Calculations on Ti2Ru3RhAl2 in P4/mmm (+2% (001) biaxial strain) with PBE yield an electronic density of states near the Fermi level (within about 0.2 eV) of 0.389 states/eV per atom, an elastic strain energy of 13.28 meV/atom and a mean in-plane stress σ∥ (positive = tensile) of 7.761 GPa.

Calculations on HfZr in P-6m2 (+1.5% (0001) biaxial strain) with LDA yield an electronic density of states near the Fermi level (within about 0.2 eV) of 0.919 states/eV per atom.

Calculations on Sb4N5 in I4/m with PBE yield an electronic density of states near the Fermi level (within about 0.2 eV) of 0.273 states/eV per atom.

With PBEsol, we obtain for AgAu2Sn in Pmm2 an electronic density of states near the Fermi level (within about 0.2 eV) of 0.283 states/eV per atom.

With r2SCAN, we obtain for molybdenum mononitride (MoN) in P63/mmc (remark: doubtful: the average over energy may be far from the value at the Fermi level itself, and can even change the other way) an electronic density of states near the Fermi level (within about 0.2 eV) of 0.361 states/eV per atom.

With PBE, we obtain for AuCuNiSn in Pmn21 (under uniaxial strain of +1% in the [001] direction) an electronic density of states near the Fermi level (within about 0.2 eV) of 0.457 states/eV per atom, an elastic strain energy of 0.301 meV/atom and a uniaxial stress (tension positive) of 0.549 GPa.

With PBEsol, we obtain for Ni2SbBr in P-6m2 (pressure: 10 GPa) an electronic density of states near the Fermi level (within about 0.2 eV) of 0.451 states/eV per atom and a Fermi velocity averaged over the Fermi surface of 5.012 10⁵ m/s.

Calculations on silicon carbide (SiC) in P63/mmc with optB86b-vdW yield an electronic density of states near the Fermi level (within about 0.2 eV) of 0.124 states/eV per atom and a relative energy vs. the Cm polymorph of 506.7 meV/atom.

With PBE, we obtain for a sheet of TiVPbS6 an electronic density of states near the Fermi level (within about 0.2 eV) of 0.261 states/eV per atom.

Calculations on TaNb3CO3 in R3m with PBE yield an electronic density of states near the Fermi level (within about 0.2 eV) of 0.440 states/eV per atom.

Calculations on niobium disilicide (NbSi2) in Cmcm with r2SCAN yield an electronic density of states near the Fermi level (within about 0.2 eV) of 0.379 states/eV per atom.

Calculations on TiIrCo2 in P4/mmm (-0.5% (110) biaxial strain) with optB88-vdW yield an electronic density of states near the Fermi level (within about 0.2 eV) of 1.084 states/eV per atom and a Fermi velocity averaged over the Fermi surface of 3.085 10⁵ m/s.